## LaAs5 [P21/m], P dopant on an As site (P_{As}) (5-fold site), 1 in 30
PET-MAD-S 1.6 (machine-learned potential) results
substitutional energy: 0.06 eV

## Sc3ZrGa12 [P4/mmm], Nb substituting for Sc (site 2 of 2), 1 in 6
r²SCAN+SOC results
remark: doubtful: it includes the strain energy of another functional's geometry
substitutional energy: 1.47 eV

## Li2BaSiSSe3 [Cm], Cl dopant on a Se site (Cl_{Se}) (site 1 of 2), 1 in 12
SOGGA results
substitutional energy: 0.58 eV

## Bi2O2ClBr [P4mm], Hf substituting for Bi (site 2 of 2), 1 in 8
AM05 results
remark: doubtful: it includes the strain energy of another functional's geometry
substitutional energy: -3.25 eV

## Ba2F2BrI [P4mm], Te dopant on a Br site (Te_{Br}), 1 in 4
r2SCAN meta-GGA results
substitutional energy: 3.15 eV

## Mg8LaSb6 [R-3], Pb dopant on a Sb site (Pb_{Sb}), 1 in 12
DFT (PBEsol) results
remark: doubtful
substitutional energy: 0.85 eV

## ordered Sn0.5Ge0.5 [P-1], Sb dopant on a Sn site (Sb_{Sn}) (site 2 of 3), 1 in 12
r2SCAN meta-GGA results
substitutional energy: 0.48 eV

## Hf2Zn [I4/mmm], Zr dopant on a Hf site (Zr_{Hf}), 1 in 18
AM05 results
remark: doubtful: it includes the strain energy of another functional's geometry
substitutional energy: 0.04 eV

## m-LaNbO4, S dopant on an O site (S_{O}) (site 2 of 2), 1 in 16
DFT (PBEsol) results
substitutional energy: 3.56 eV

## Fe13Ga3 [Amm2], Cd dopant on a Ga site (Cd_{Ga}) (next to 12 Fe and 2 Ga), 1 in 6
r2SCAN meta-GGA results
substitutional energy: 1.63 eV

## Co2FeAl [Fm-3m], Sn substituting for Al, 1 in 8
DFT (PBEsol) results
substitutional energy: 1.39 eV

## WPd12 [Im-3], Au dopant on a Pd site (Au_{Pd}), 1 in 24
PET-OMat-S (machine-learned potential) results
substitutional energy: -0.03 eV

## Sr4GaSi3 [Pmm2], As dopant on a Si site (As_{Si}) (site 1 of 3), 1 in 12
HSE06 hybrid DFT results
remark: doubtful: it includes the strain energy of another functional's geometry
substitutional energy: -0.84 eV

## Ti2Ag [I4/mmm], Sb dopant on a Ti site (Sb_{Ti}), 1 in 18
r²SCAN+SOC results
remark: doubtful: it includes the strain energy of another functional's geometry
substitutional energy: -0.48 eV

## In2PAs [P4/mmm], Ge substituting for As, 1 in 8
r²SCAN+SOC results
remark: doubtful: it includes the strain energy of another functional's geometry
substitutional energy: 0.91 eV

## YGe2NbO8 [I-4m2], Ga substituting for Ge (site 1 of 2), 1 in 8
DFT (PBEsol) results
substitutional energy: 1.60 eV

## Rb3FeO3 [C2/m], Mg dopant on a Fe site (Mg_{Fe}), 1 in 6
DFT (PBEsol) results
substitutional energy: -1.43 eV

## MgAl2O4 spinel, Mo dopant on a Mg site (Mo_{Mg}), 1 in 8
DFT (PBEsol) results
substitutional energy: 7.90 eV

## Rb2Cu2TiS4 [P42/mcm], Zr dopant on a Ti site (Zr_{Ti}), 1 in 4
HSE06 hybrid DFT results
substitutional energy: -0.03 eV

## CaCu2Sb2O4Se2 [C2/m], Ge dopant on a Sb site (Ge_{Sb}), 1 in 8
rVV10 results
substitutional energy: 0.57 eV

## delafossite ScCuO2 [R-3m], Ge substituting for O, 1 in 14
WC results
remark: doubtful: it includes the strain energy of another functional's geometry
substitutional energy: 6.93 eV

## NbMo3S3Se5 [Cm], N dopant on a S site (N_{S}) (next to 2 Mo and 1 Nb), 1 in 6
r²SCAN+D3(BJ) results
substitutional energy: 1.78 eV

## Ta4N5 [I4/m], C dopant on a N site (C_{N}) (4-fold site), 1 in 20
r2SCAN meta-GGA results
substitutional energy: 1.52 eV

## CdZn4SeTe4 [Cm], Hg dopant on a Cd site (Hg_{Cd}), 1 in 5
HSE06 hybrid DFT results
substitutional energy: 0.76 eV